Computed values

We ran DFT-r2SCAN on an In-for-C substitution in silicon carbodiimide nitride (space group Aea2) and found that its distance from the In atom to its nearest neighbour, N (charge +2) is 2.07 Å, its displacement of the In atom from the lattice site (charge +2) is 2.07 Å, its distance from the In atom to its nearest neighbour, N (charge +1) is 1.96 Å, its displacement of the In atom from the lattice site (charge +1) is 1.59 Å, its distance from the In atom to its nearest neighbour, N (charge 0) is 1.98 Å and its displacement of the In atom from the lattice site (charge 0) is 1.28 Å.